Computed values

Co4 La1 Ni1 (P-6m2) | r²SCAN | volume: 15 Å³/atom
O4 Tc1 Ti1 (I-4m2) | r2SCAN+U | volume: 12 Å³/atom
Ag1 La1 V2 (Cmmm) | r²SCAN | volume: 22 Å³/atom
Mn3 Nd1 O12 V4 (Im-3) | r2SCAN+U | shear modulus: 98 GPa | Young's modulus: 256 GPa
La1 N4 Ta5 (Cmcm) | r²SCAN | density: 13.19 g/cm³ | cohesive energy: 7.44 eV/atom | states at Fermi level: 0.37 per eV per atom
zinc phosphate (Fdd2) | r²SCAN | energy of formation: -2.1 eV/atom; vs lab value: Zn3(PO4)2 (phase not stated): formation enthalpy -2892 kJ/mol, or -2.306 eV/atom (298 K)
Cu1 Fe1 O4 Sc1 (P2/m) | r2SCAN+U | net moment: 0.0 μB/atom
La4 Mg1 Mo2 O12 (P-1) | r2SCAN+U | net moment: 0.0 μB/atom